Computed values

DFT (r2SCAN) gives the (310) Na15Ge4 surface in I-43d, No. 220 a surface energy per unit area of 0.36 J/m2.
r²SCAN+rVV10 gives Yb2InGe2 in P4/mbm, No. 127 a B_0 of 65 GPa.
DFT (r2SCAN) gives the (110) surface of KAlTe2 in I4/mcm an electron affinity at the semilocal level of 1.30 eV and a semilocal IP of 3.49 eV.
r²SCAN+rVV10 predicts that ThZrBi in I4/mmm, No. 139 has a heat of formation of -0.53 eV/atom.
hybrid DFT (HSE06) gives SrY2F8 in C2/m, No. 12 a calculated direct band gap of 9.46 eV and a calculated band gap in the presence of spin-orbit coupling of 9.41 eV.
hybrid DFT (HSE06) gives Mg3MoN4 in Pmn2_1, No. 31 a calculated VBM–CBM gap of 4.26 eV.
r²SCAN+rVV10 predicts that MgS in F-43m, No. 216 has a self-trapped hole level depth of 0.79 eV and a hole self-trapping energy of 0.19 eV.
DFT (r2SCAN) predicts that Ba8V7O22 in R-3m has a calculated density of 5.42 g/cm3, an energy above the lowest-energy combination of other phases of 0 meV/atom and an atomisation energy per atom of 6.05 eV/atom.
DFT (r2SCAN) predicts that Ni5Al6 in P-3m1, No. 164 has a calculated density of 5.47 g/cm3, an energy above the lowest-energy combination of other phases of 18 meV/atom, an atomisation energy per atom of 4.72 eV/atom and a DOS at E_F of 0.41 per eV per atom.
r²SCAN+rVV10 gives the (100) rock salt YTe surface in Fm-3m, No. 225 a surface energy per unit area of 0.46 J/m2.
r²SCAN+U+rVV10 predicts that Hf2WO6 in C2/m, No. 12 has a heat of formation of -3.08 eV/atom.
DFT (r2SCAN) predicts that the (011) surface of W2CoB2 in Immm (no spin) has an electron work function of 4.53 eV.
DFT (r2SCAN) predicts that the (11-1) MnNb3O6 surface in C2/m, No. 12 has a H adsorption energy (r2SCAN) of -0.30 eV, a r2SCAN-calculated adsorption energy E_ads for OH of -1.62 eV and an atomic hydrogen adsorption energy minus OH adsorption energy from the r²SCAN meta-GGA of 1.32 eV.
DFT (r2SCAN) gives Y3ScO6 in R-3, No. 148 a mean atomic volume of 14.1 Å^3/atom.
DFT (r2SCAN) predicts that the (001) CaPdIn5 surface in P4/mmm, No. 123 has a surface energy per unit area of 0.65 J/m2.
DFT (r2SCAN) predicts that Sr2Ta2O7 in Cmc21 has a shear modulus G of 75 GPa and an E of 187 GPa.